DFT results

| Formula | Symmetry | Functional | Result | experiment |
|---|---|---|---|---|
| CuMn2NaO6 | Cm, no. 8 | HSE06 | Heyd–Scuseria–Ernzerhof (HSE06) energy gap E_g 2.87 eV | - |
| AuTeU | P4/nmm, no. 129 | PBE | ρ_calc 11.88 g/cm3; energy relative to competing phases 94 meV/atom; cohesive energy E_c 4.31 eV/atom; total density of states (TDOS) at E_F 2.16 per eV per atom | - |
| MgSO4 | I41/amd | HSE06 | ΔH_f -1.95 eV/atom | MgSO4 (orthorhombic): formation enthalpy = -1278.2 kJ/mol (298 K) |
| F2HNa | P6_3/mmc, no. 194 | optB86b-vdW | calculated VBM–CBM gap 6.05 eV | - |
| F3LiSn | P6_3mc, no. 186 | rev-vdW-DF2 | cell volume per atom 13.9 Å³ per atom | - |
| CsLa3O5 | R3m, no. 160 | r2SCAN | cell volume per atom 19.0 Å³ per atom | - |
| Rb2Mn6Se7 | C2/m | PBE | ρ_calc 3.86 g/cm3; energy relative to competing phases -17 meV/atom; cohesive energy E_c 3.58 eV/atom | - |
| O6PdSr2W | P2_1/c, no. 14 | r2SCAN | ρ_calc 7.07 g/cm3; energy relative to competing phases 104 meV/atom; cohesive energy E_c 5.67 eV/atom | - |
| Lu2O5RbSc | C2/m, no. 12 | r²SCAN+rVV10 | magnetic moment per atom 0.00 μB per atom | - |
| AuBrTe2 | Cmcm, no. 63 | r²SCAN+rVV10 | cell volume per atom 28.4 Å³ per atom | - |
| MnScCl6 | C2 | r²SCAN+U | ΔH_f -1.82 eV/atom | - |
| NaP2Pd4 | Cmmm, no. 65 | r²SCAN+rVV10 | bulk modulus 135 GPa; modulus of rigidity 48 GPa; E 128 GPa | - |
| AlPZn4 | F-43m, no. 216 | HSE06 | calculated VBM–CBM gap 2.74 eV | - |
| NaAlS2 | Pna21 | PBE | cell volume per atom 23.6 Å³ per atom | - |
| LuNb2O8Tl3 | P-3m1, no. 164 | r²SCAN+rVV10 | ΔH_f -2.42 eV/atom | - |
| Cl6PtTl2 | Fm-3m, no. 225 | r²SCAN+rVV10 | ρ_calc 5.95 g/cm3; energy relative to competing phases -117 meV/atom; cohesive energy E_c 3.12 eV/atom | density = 5.76 g/cm³ (290 K) |
| CrTi2O6 | P42/mnm | PBE | maximum local magnetic moment 1.65 μ_B; volume magnetization μ_0M 0.25 T; abs((N_↑ − N_↓)/(N_↑ + N_↓)) at E_F 100 %; ferromagnetic stabilization energy relative to the lowest competing magnetic order 18 meV per magnetic atom | - |
| BeO3Ti | R-3c, no. 167 | PBE | cell volume per atom 9.2 Å³ per atom | - |
| FO3V2 | Imma, no. 74 | HSE06+D3 | magnetic moment per atom 0.50 μB per atom | - |
| BNi2Ta2W | Cmcm, no. 63 | PBE | cell volume per atom 13.1 Å³ per atom | - |
| AlAuMn2Ti2 | C2/m, no. 12 | r2SCAN | ρ_calc 7.44 g/cm3; cohesive energy E_c 4.13 eV/atom; total density of states (TDOS) at E_F 0.453 per eV per atom | - |
| Ba2MgBiSb | Pmc21 | HSE06 | cell volume per atom 43.6 Å³ per atom | - |
| TiMn2Pt3Sb3 | Imm2 | r²SCAN+rVV10 | maximum local magnetic moment 4.22 μ_B; volume magnetization μ_0M 0.59 T; abs((N_↑ − N_↓)/(N_↑ + N_↓)) at E_F 100 %; ferromagnetic stabilization energy relative to the lowest competing magnetic order 38 meV per magnetic atom | - |
| NdYOs3Si3 | P4/nmm | r2SCAN | bulk modulus B 115 GPa | - |